{"formula": "MgTi(BO3)2", "sg": "R-3, #148", "xc": "r²SCAN", "crystallographic density Dx [g/cc]": 3.46, "energy above the lowest-energy combination of other phases [meV atom⁻¹]": 15, "cohesive energy [eV/atom]": 6.50}